Computed values

Within r2SCAN on r2SCAN+rVV10 geometries, reacted acetic acid (turned into C3H7O2 (with CH3 from the slab, on Si)) on CH3-functionalized a-SiO2 with 4.1 Si-CH3 sites per nm² (coverage = 0.69/nm2) (remark: one small patch, and a learned potential made the glass; other products may be lower) is found to have a shift of the vacuum level by the adsorbate (relative to the adsorbate-free surface) of 0.23 eV. Intact adsorbed HNMe2 on amorphous Al2O3 with 7.2 OH per nm² (coverage 0.90 per nm²) was studied in r2SCAN on r2SCAN+rVV10 geometries (remark: one small patch, and a learned potential made the glass; the surface is metastable, as it has a lower form), where its shift of the vacuum level by the adsorbate (relative to the adsorbate-free surface) equals -0.60 eV.